Calculated properties

## an intermediate of the gas-phase ligand exchange Ir(acac)3 + BH3 → IrH(acac)2 + BH2OC(CH3)(CHC(CH3)(O)), singlet, with both the old and the new bonds; acac: acetylacetonate
ωB97X-D3(BJ) results
r_Ir–O (bond cleaved in the reaction): 2.03 Å
Mayer bond order (MBO) of the Ir–O bond cleaved during the reaction: 0.49
r_B–H (bond cleaved in the reaction): 1.34 Å
Mayer bond order (MBO) of the B–H bond cleaved during the reaction: 0.53
Ir-H internuclear distance for the bond formed in going from reactants to products: 1.65 Å
Mayer bond order (MBO) of the Ir–H bond created during the reaction: 0.45

## gas-phase reaction Ir(hfac)(CO)2 + CH3OH → Ir(CH3O)(CO)2 + Hhfac, Hhfac: hexafluoroacetylacetone (enol), hfac: hexafluoroacetylacetonate
ωB97X-D3(BJ) results
R_Ir–O (reacting bond in reactant 1): 2.05 Å
Ir-O Mayer BO (reacting bond, reactant 1): 0.88
Ir partial charge in the first reactant (Hirshfeld scheme): 0.10 e
length of the reacting H–O bond in the second reactant: 0.96 Å
Mayer bond order of the second reactant's reacting hydrogen–oxygen bond: 0.98